At the GGA-PBEsol level, a neutral Si vacancy in diamond cubic Si in Fd-3m (54-atom cell) (remark: doubtful) shows a total spin moment ms of the cell of 0.249 μ_B and a maximum spin magnetic moment on a single atom of 0.016 μ_B.
According to GGA-PBE, a substitutional Sn impurity at the Bi site (Sn_Bi) (site 2 of 2) in AlFeBi2O6 in R3 (1 out of 6) has a total spin moment ms of the cell of 14 μ_B and a maximum spin magnetic moment on a single atom of 3.910 μ_B.